*N2H4 → *NH2NH + *H on Ru(0001) predosed with oxygen to 11.8 atoms nm⁻², 1.02 nm² cell / r2SCAN+rVV10//rev-vdW-DF2 (remark: not checked against measurements) / reaction energy (each species adsorbed separately) -0.06 eV
a-SiO2 (4.1 OH/nm²), reaction O-H* + MoOCl4 → O-MoOCl3* + HCl, 1.45 nm² cell / optB88-vdW//r2SCAN+rVV10 (remark: not checked against measurements; one patch of a glass that a learned potential made; the slab has a lower form) / reaction energy (from the separated reactants to the adsorbed products) -0.47 eV / reaction energy (from the separated reactants to the separated products) -0.03 eV / reaction energy (from the separated reactants to the separated products, with the surface annealed) -0.50 eV / desorption energy of the gaseous product 0.44 eV